Computed values

| Formula | Symmetry | System | Theory | Remark | Result |
|---|---|---|---|---|---|
| ordered Mg0.5Zn0.5O | R3m, rhombohedral | - | DFT-r2SCAN | - | hole mass (harmonic mean over directions) 0.930 m_e |
| K2BiCPO7 | P21/m, monoclinic | +1.5% [100] uniaxial strain | optB88-vdW | doubtful | hole mass (harmonic mean over directions) 1.492 m_e |
| GaAlNSb | Pmm2, orthorhombic | - | DFT-PBEsol | doubtful | formation energy -0.2 eV per atom |
| MnCoPtNi | Pmmm, orthorhombic | (100) biaxial strain, ε = -0.75% | DFT-PBEsol | - | volume 12 Å³ per atom |
| TaAg3 | Pm-3m | on the lattice of TaRu3 | DFT (LDA) | - | calculated band gap 0.0 eV |
| HfZr3S2Se6 | Pm | +3% uniaxial strain along [010] | HSE06@PBE | - | calculated smallest direct gap 1.188 eV |
| Li2ScAsS4 | C2/m | - | DFT (LDA) | - | hole mass (harmonic mean over directions) 0.742 m_e |
| BaPbHfZrO6 | Pmmm, orthorhombic | (001) biaxial strain, ε = -1.5% | DFT-PBEsol | - | volume 14 Å³ per atom |